DFT results

compound & symmetry & system & theory & remark & result & measured \\
\hline
CuGeSb$_{2}$Se$_{5}$ & P3m1 & - & rev-vdW-DF2 & - & mean atomic volume 23.4 Å³ per atom & - \\
open-framework elemental silicon (Si24) & - & - & GFN1-xTB (tight binding) & - & m$_{h}$* (harmonic average over directions) 0.452 m0 & Si (phase not stated): hole mass = 0.16 m_e (lowest hole mass) \\
ScVI$_{6}$ & P-31m & - & MACE-MPA-0 (machine-learned potential) & doubtful: it includes the strain energy of another functional's geometry & heat of formation -1.02 eV per atom & - \\
LiOH & P4/nmm & -2.4% uniaxial strain along [110] & PBEsol+D3(BJ)-ATM & - & calculated energy band gap 4.28 eV & - \\
ordered Ca$_{0.5}$Sr$_{0.5}$TiO$_{3}$ & P4/mmm & on the lattice of CaSrSn2O6 & r²SCAN & - & calculated E$_{g}$^dir 2.216 eV & - \\
AgAlV3O8 & Cm & - & PBE+U & - & largest local magnetic moment (spin contribution) 1.100 μB & - \\
PtNiGeSi & Pm & +2% biaxial strain in the (010) plane & PBE & - & lattice parameter a 5.543 Å; b lattice parameter 3.491 Å; lattice parameter c 6.131 Å; density 9.924 g cm⁻³; mean NN distance 2.386 Å; d$_{min}$(Ni–first shell) 2.295 Å & - \\
Hf4Nb2CN5 & P-3m1 & - & r²SCAN & - & calculated energy band gap 0.00 eV & - \\
Ga$_{2}$Al$_{2}$N$_{3}$Sb & Pm & on the lattice of Ga2Al2N3As & PBEsol+D3 & - & calculated energy band gap 0.00 eV & - \\
Li$_{2}$PtCd & F-43m & - & r²SCAN & without LO-TO splitting & highest-frequency Γ mode without LO–TO splitting 361 1/cm & - \\
Ge4S2SeTe & Pm & - & rev-vdW-DF2 & - & mean atomic volume 23.8 Å³ per atom & - \\
ordered Na$_{0.5}$Li$_{0.5}$Ta$_{0.5}$Nb$_{0.5}$O$_{3}$ & R3 & -2.4% biaxial strain in the (0001) plane, other dimensions held & HSE06@PBE & - & calculated E$_{g}$^dir 5.280 eV & - \\
InB$_{3}$N$_{4}$ & P-43m & - & PBE & - & lowest ω$_{opt}$(Γ) (< 0 if imaginary) 268.2 1/cm; relative permittivity ε$_{r}$ (electronic contribution, averaged over directions) 5.633; long-wavelength index of refraction (isotropic average) 2.373; Δn (n$_{e}$ − n$_{o}$) 0.000 & - \\
ordered NbTi$_{3}$Si$_{3.5}$Ge$_{0.5}$ & Pmmm & +1.5% shear strain between [100] and [010] & PBEsol & - & D(E) averaged from about 0.4 eV below to about 0.4 eV above E$_{F}$ 0.601 states/eV per atom; energy relative to the unstrained structure 0.761 meV atom⁻¹; shear stress 1.137 GPa & - \\
Ga$_{3}$PAsSb & P3m1 & -1.5% biaxial strain in the (0001) plane & PBEsol & - & mean atomic volume 23.1 Å³ per atom & - \\
Ni$_{2}$LiAg$_{3}$H$_{4}$ & Amm2 & - & PET-OMat-S (machine-learned potential) & - & incompressibility 86 GPa & - \\